Simulation summary

| formula | symmetry | case | functional | remark | E − E(NiAs-type) [meV/atom] |
|---|---|---|---|---|---|
| cubic Hf1 Po1 | Fm3̄m, No. 225 | - | HSE | doubtful: it includes the strain energy of another functional's geometry | 510.8 |
| hexagonal CdSe (cadmium(II) selenide) | P6₃/mmc, No. 194 | started as C2/m | LDA | doubtful: it includes the strain energy of another functional's geometry | -15.97 |
| hexagonal SnTe (stannous telluride) | P6₃/mmc, No. 194 | started as wurtzite | MS2 | doubtful: it includes the strain energy of another functional's geometry | 120.3 |